ordered TiGe0.5Si1.5 (#20) / r²SCAN / bulk modulus: 141 GPa
Ca2AgSi (calcium silver silicide) (#160) / r²SCAN+rVV10 / bulk modulus: 30 GPa
La3YSc3Se8 (lanthanum yttrium scandium selenide) (#166) / r²SCAN+rVV10 / density of states at the Fermi level: 0.43 per eV per atom
BaPt(BO3)2 (#148) / r²SCAN / effective mass of electrons: 2.20 m0
Ba-Pt-In-Sn compound BaPtInSn2 (#44) / r²SCAN / density of states at the Fermi energy including spin-orbit interaction: 0.42 per eV per atom
SrMnO(BO3) (#62) / r²SCAN+U / me* along c: 4.1 m0 / electron effective mass along [010]: 5.7 m0 / electron m* (∥ a): 7.1 m0
Sc-In-Bi compound Sc5In2Bi (#140) / r²SCAN / imaginary part of the interband dielectric function at 3 eV: 11 / imaginary part of the interband dielectric function at 5 eV: 9.5
WFeSi (tungsten iron silicide) (#216) / r²SCAN / pressure coefficient of the band gap dE_g/dP: -3.7 meV/GPa / computed derivative of the band gap with respect to ln V: 0.92 eV / computed V(∂Eg^dir/∂V): -0.97 eV / K: 251 GPa
Nb-W compound Nb3W13 (#38) / r²SCAN / ΔEf: -0.04 eV/atom
CsRbReS4 (P21/m) / r²SCAN+rVV10 / Re magnetic moment: 0.45 μ_B
Ta-Ni-Ag compound TaNi4Ag (#216) / r²SCAN / spectral reflectance R(λ) at 450 nm: 55 % / spectral reflectance R(λ) at 550 nm: 53 % / spectral reflectance R(λ) at 633 nm: 63 % / spectral reflectance R(λ) at 650 nm: 64 %
Y-Zr-Ir compound YZrIr (#189) / r²SCAN / Drude plasma frequency: 2.83 eV / Fermi velocity vF (rms): 2.69 ×10⁵ m/s / figure of merit ρ0λ: 17.9 ×10⁻¹⁶ Ω m² / smallest principal plasma frequency: 2.58 eV / maximum Drude plasma frequency: 3.28 eV / resistivity–mean free path product along the best axis: 13.9 ×10⁻¹⁶ Ω m²